Calculated properties

a single Nb adatom at an A step (with a square microfacet) of Ru(0001) by transition-state theory on PBEsol (remark: the same calculation in r2SCAN+rVV10 missed its lab check on barriers) -> rate per path of descending the step by a hop (25 °C) 0.00022 s⁻¹, rate per path of descending the step by a hop (100 °C) 0.36 s⁻¹, rate per path of descending the step by a hop (250 °C) 1700 s⁻¹, rate per path of descending the step by a hop (400 °C) 180000 s⁻¹
single Al adatom at a type-A step edge (square microfacet) of Rh(111) by transition-state theory on PBEsol (remark: the same calculation in r2SCAN+rVV10 missed its lab check on barriers) -> rate per path of descending the step by a hop (25 °C) 26000 s⁻¹, rate per path of descending the step by a hop (100 °C) 1.1e+06 s⁻¹, rate per path of descending the step by a hop (250 °C) 8e+07 s⁻¹, rate per path of descending the step by a hop (400 °C) 8.6e+08 s⁻¹
single Zn adatom at a type-A step edge (square microfacet) of Re(0001) by transition-state theory on RPBE with r²SCAN+rVV10's prefactor (remark: the same calculation in r2SCAN+rVV10 missed its lab check on barriers; only a scale, as the barrier is under 3 kT) -> rate per path of descending the step by a hop (400 °C) 1.6e+11 s⁻¹
single Al adatom at a close-packed step of Au(100) by transition-state theory on r²SCAN+rVV10 (remark: this method missed its lab check on barriers) -> rate per path of descending the step by a hop (25 °C) 2.3e-05 s⁻¹, rate per path of descending the step by a hop (100 °C) 0.076 s⁻¹, rate per path of descending the step by a hop (250 °C) 790 s⁻¹, rate per path of descending the step by a hop (400 °C) 130000 s⁻¹
a single Sn adatom at a B step (with a triangular microfacet) of Cu(111) by transition-state theory on RPBE with r²SCAN+rVV10's prefactor (remark: the same calculation in r2SCAN+rVV10 missed its lab check on barriers) -> rate per path of descending the step by a hop (25 °C) 5200 s⁻¹, rate per path of descending the step by a hop (100 °C) 240000 s⁻¹, rate per path of descending the step by a hop (250 °C) 2e+07 s⁻¹, rate per path of descending the step by a hop (400 °C) 2.2e+08 s⁻¹